compound  symmetry  system  theory  remark  result
monoclinic zirconia  P2₁/c  Cl–Mg complex (ClO–MgZr), charge -2, spin 1/2, on the O site with 3 Zr at a mean 2.09 Å, about C1 symmetry, nucleus: Cl with 1 Mg at 2.35 Å and 2 Zr at 2.48 to 2.53 Å, part of the defect, 2.48 Å from the atom with the most spin  DD-PBE0 on HSE06 geometries  the isotropic part lacks core polarization  ³⁵Cl isotropic HFCC -1.18 MHz; ³⁵Cl dipolar hyperfine constant T (A∥ = a_iso + 2T) 0.63 MHz
amorphous ternary oxide containing gallium and zinc in a mole ratio of 1 to 5  -  Zn atom (bonded to 3 O and 1 H; to 4 O without the defect; 1.76 Å from the defect) at an O vacancy holding two H (charge +2; as one H on metal and a hydroxyl; the missing O was bonded to 4 Zn; nearest metals Zn at 1.9 Å, Zn at 1.9 Å, Zn at 2.3 Å, Zn at 2.9 Å and Zn at 3.1 Å)  r2SCAN meta-GGA  such values missed their lab check; a learned potential made the glass  electric quadrupole interaction constant C_Q(⁶⁷Zn) -23.4 MHz; asymmetry parameter η of the electric field gradient tensor 0.62
α-quartz SiO2  P3221  Al on Si's site next to S on O's site, charge +2, C1 symmetry, atom: the defect's Al, with 4 O and 1 Si as neighbours  HSE06 at r2SCAN's lattice  -  ω_E (stiffest axis, all other atoms clamped) 661 cm-1
hafnium oxide  Pca2₁  Al–Ta complex (AlHf–TaHf), charge +1, spin 1/2, about C1 symmetry, nucleus: Al with 6 O at 1.91 to 1.99 Å, part of the defect, 1.95 Å from the atom with the most spin  r2SCAN on HSE06 geometries  the electron may be partly the host's own; the isotropic part lacks core polarization  ²⁷Al isotropic hyperfine coupling constant -25.2 MHz; b(²⁷Al) = (A_∥ − A_iso)/2 0.70 MHz
clean (2×2)-reconstructed GaAs(111)B surface  -  reaction Sb(CH3)3(g) → Sb(CH3)2* + CH3* (dissociative adsorption) at two atoms of one trimer (bare As and bare As), 1.66 nm² surface cell  r2SCAN+rVV10  -  ZPE correction to the activation barrier, relative to the adsorbed state -0.08 eV; change in the transition-state energy on including ZPE, versus separated reactants -0.06 eV; ZPE shift of the initial-state adsorption energy (before reaction) 0.03 eV
polar Pca2₁ phase of HfO₂ with 6.25 cat.% Y and compensating vacancies on 1.56% of O sites  -  epitaxial constraint: polar phase (001), biaxial strain +1%, orientation of lowest energy for this phase, 1 SQS, Hf₃₀Y₂O₆₃  r2SCAN+rVV10  not checked against measurements  total energy difference with respect to the Pca2_1 ferroelectric film -5.9 meV per formula unit
wurtzite gallium nitride  -  Mn–H complex (Mn_Ga–Hᵢ), overall spin moment 4 μB when the defect charge is +1, 5 μB when it is 0  HSE06 hybrid DFT  such values missed their lab check  energy released on relaxing charge state +1 from the equilibrium geometry of charge state 0 to its own 0.69 eV; Huang–Rhys factor on the q = +1 potential energy surface, starting from the q = 0 structure 15; effective harmonic phonon energy of the q = +1 potential energy curve in the +1/0 configuration coordinate diagram 41 meV; energy released on relaxing charge state 0 from the equilibrium geometry of charge state +1 to its own 0.76 eV; Huang–Rhys factor on the q = 0 potential energy surface, starting from the q = +1 structure 17; effective harmonic phonon energy of the q = 0 potential energy curve in the +1/0 configuration coordinate diagram 41 meV
3C-SiC (F-43m) with Cd on 6.25% of the Si sites (3.0×10²¹ cm⁻³)  -  periodic array of neutral dopants, at the undoped r2SCAN lattice, no spin-orbit coupling  HSE06 on r2SCAN geometries  not checked against measurements; its carriers are neither clearly free nor bound; the valence band edge is ill-defined  calculated mean height above the valence band edge of the majority-spin impurity band in the forbidden gap 0.07 eV; calculated lowest energy of the dopant-induced majority-spin band in the gap, referenced to the top of the valence band -0.15 eV; calculated top of the spin-up (majority) in-gap impurity band, referenced to the valence band top 0.25 eV; majority-spin in-gap impurity band (IB) filling factor 100 %; degree of localisation on Cd of the majority-spin impurity band in the gap 14 %; percentage of the dopant-induced majority-spin band in the gap residing on the atoms next to cadmium 36 %
formation of B(CH₂)(CH₃)₂ and HCl from B(CH₃)₃ and a free Cl atom via gas-phase abstraction  -  -  ωB97X-D3(BJ)  -  activation entropy ΔS‡ at 298 K and 1 bar for the doublet pathway from isolated reactants -107.4 J/(mol K); ZPE contribution to ΔH‡ relative to the separated reactants on the doublet surface -16.3 kJ/mol
single Ga adatom on clean AlN(101̄0)  -  -  transition-state theory on rev-vdW-DF2 with r2SCAN+rVV10's prefactor  the same calculation in r2SCAN+rVV10 missed its lab check on barriers; only a scale, as the barrier is under 3 kT  k_hop per path along the easiest direction (T = 400 °C) 1.5e+11 s⁻¹
PtCp adsorbed on Pt(111)  -  -  rev-vdW-DF2  this method missed its lab check  energy of formation from Pt(s), CH₄(g) and H₂(g) 5.04 eV
amorphous mixed oxide of indium, gallium and zinc in the atomic proportions 2:1:2  -  In atom (with a share of the trapped electrons; neighbours O at 2.07, 2.12, 2.27 and 2.43 Å; nearest metal Zn at 2.56 Å; 2.67 Å from the defect) at interstitial H (charge -1; as a hydroxyl; nearest metals Zn at 2.4 Å, Zn at 2.5 Å, In at 2.7 Å, In at 2.9 Å and In at 3.0 Å)  r2SCAN meta-GGA  not checked against measurements; a learned potential made the glass; it may ionize in a larger cell; metals trap two of the electrons, and in HSE06 such forms are almost never as stable as charge +1; includes a lasting rearrangement of the glass; without the cell's charged background, about 0.2 eV higher per unit of positive charge; with the core hole its sign may differ  initial-state indium 1s core-electron binding energy minus its mean value in the film without defects -0.22 eV; initial-state In 1s core-level binding energy shift relative to the same atom in the defect-free structure 0.13 eV
a-Ga₂O₃  -  Ga atom (with a share of the trapped electrons; neighbours O at 1.87, 1.90 and 1.97 Å; nearest metal Ga at 2.49 Å; 1.63 Å from the defect) at an O vacancy (charge 0; the missing O was bonded to 2 Ga; nearest metals Ga at 1.4 Å, Ga at 1.6 Å, Ga at 2.7 Å, Ga at 3.6 Å and Ga at 3.6 Å)  HSE06 on r2SCAN geometries  such values missed their lab check; a learned potential made the glass; the sign means little, as η is near 1  quadrupole interaction constant C_Q of the ⁷¹Ga nucleus 27.8 MHz; asymmetry parameter η of the electric field gradient tensor 0.99
amorphous ternary oxide containing indium and gallium in a mole ratio of 2 to 1  -  O atom (bonded to 2 In and 2 Ga at 1.90 to 2.28 Å), non-defective cell, melt-quench realization 8  r2SCAN with semicore states  such values missed their lab check; a learned potential made the glass  ¹⁷O quadrupolar coupling constant C_Q -3.61 MHz
ordered Ga₀.₇₅Al₀.₂₅P  P4̄3m  Ir atom occupying a Ga lattice site (IrGa), chemically ordered alloy  DD-RSH-CAM  -  nearest-neighbour Ir–P distance, charge state +2 2.25 Å; off-center displacement of Ir (charge state +2) 0.01 Å; nearest-neighbour Ir–P distance, charge state +1 2.27 Å; off-center displacement of Ir (charge state +1) 0.10 Å; nearest-neighbour Ir–P distance, charge state 0 2.27 Å; off-center displacement of Ir (charge state 0) 0.24 Å
N_O in amorphous In-Zn oxide (In:Zn = 1:2)  -  O position, pre-defect bond distances (Å): 2.00 (Zn), 2.08 (In), 2.09 (Zn), 2.09 (In)  DD-PBE0  a learned potential made the glass; not checked against measurements, and a related check on crystals missed; a single hole may be bound too weakly; one site in one model; may include the glass's own relaxation; includes a lasting rearrangement of the glass; a lower form of another sort isn't counted  effective two-electron correlation energy (U_eff) -0.92 eV
amorphous ternary oxide containing gallium and zinc in a mole ratio of 1 to 2  -  Zn atom (bonded to 4 O at 1.91 to 2.04 Å), non-defective cell, melt-quench realization 3  r2SCAN with semicore states  such values missed their lab check; a learned potential made the glass  electric quadrupole interaction constant C_Q(⁶⁷Zn) 15.6 MHz
an extra S atom in amorphous TiSi  -  mean over cells  r2SCAN meta-GGA  not checked against measurements; a site's energy may be too low, if the glass itself settled; a most stable site has a host atom moved to another place, and a lower one may have been missed; one hop may have a higher saddle; an unconverged hop may be higher; a learned potential made the glass  zero-point correction to the activation energy of diffusion -0.01 eV
isolated Co atom adsorbed on Cu(111) covered by two pseudomorphic Zn overlayers  -  -  r2SCAN+rVV10  this method missed its lab check on metal adatoms; the added element's arrangement is assumed  E_ads (vs. isolated atom, negative = bound) -2.474 eV
tantalum hemicarbide  P3̄m1  Y atom occupying a Ta lattice site (YTa)  r2SCAN meta-GGA  not checked against measurements  dissolution energy of Y with elemental bulk Y and Ta as reference states 2.00 eV
Ta(CH3)3Cl2 adsorbed on Si-terminated TaSi2(10-12) precovered with 6.5 I per nm²  -  1.53 nm² cell  rev-vdW-DF2  this method missed its lab check on clean surfaces; the surface itself rearranges; an adsorbed state may be short-lived; the search may have missed a lower arrangement of the layer; it binds differently on the clean surface  weakening of adsorption relative to the clean surface (positive if weaker) 0.79 eV
amorphous mixed oxide of indium, gallium and zinc in the atomic proportions 2:3:1  -  O atom (bonded to 1 In, 1 Ga and 1 Zn; 2.79 Å from the defect) at an O vacancy holding two H (charge 0; as two H on metals; the missing O was bonded to 1 In and 2 Ga; nearest metals Ga at 2.0 Å, In at 2.1 Å, Ga at 2.5 Å, In at 3.0 Å and Ga at 3.4 Å)  r2SCAN meta-GGA  not checked against measurements; a learned potential made the glass; with the core hole its sign may differ  initial-state oxygen 1s core-electron binding energy minus its mean value in the film without defects -0.19 eV; initial-state O 1s core-level binding energy shift relative to the same atom in the defect-free structure -0.04 eV
amorphous In-Ga-Zn oxide (In:Ga:Zn = 2:1:3)  -  O atom (bonded to 4 Zn; 2.65 Å from the defect) at an O vacancy holding one H (charge -1; as H on metal; the missing O was bonded to 2 In and 2 Zn; nearest metals Zn at 1.5 Å, In at 1.7 Å, Zn at 2.1 Å, In at 2.5 Å and In at 3.5 Å)  HSE06 on r2SCAN geometries  such values missed their lab check; a learned potential made the glass; it may ionize in a larger cell; metals trap two of the electrons, and in HSE06 such forms are almost never as stable as charge +1; the sign means little, as η is near 1  ¹⁷O quadrupolar coupling constant C_Q 1.26 MHz
initially unpassivated InP(110) with iodine adsorbed to an areal density of 5.4 atoms/nm²  -  removal of one surface atom as InI3(g), 1.47 nm² surface cell  rev-vdW-DF2//r2SCAN+rVV10  not checked against measurements; a rebuilt layer, which a real surface needn't reach; an upper bound  removal energy at the easiest site found, with any ligands taken from the surface 3.13 eV